Calculated properties

Calculations on an In1 Se1 Te1 Y1(11-20) slab in R3m, no. 160 (t_film = 4.2 Å) with DFT-LDA (remark: doubtful: it includes the strain energy of another functional's geometry) yield a surface energy of 0.55 J/m2.